1. homogeneous gas-phase addition reaction Nb((CH3)3CN)(N(CH3)2)3 + BCl3 → Nb(BCl2NC(CH3)3)(N(CH3)2)3Cl: r2SCAN-D4//ωB97X-D3(BJ) (remark: not checked against measurements) 298 K enthalpy of the transition structure for elementary step 2 of 2 on the singlet PES relative to infinitely separated reactants -99.0 kJ mol⁻¹